1. CaZn(CO3)2 [R-3]: r2SCAN+rVV10 formation energy from the elements -2.05 eV/atom